DFT results

Hf$_{2}$Sn$_{6}$PS$_{15}$ in C2/m, No. 12, mid pair by r2SCAN meta-GGA → shortest distance between the two P atoms 5.130 Å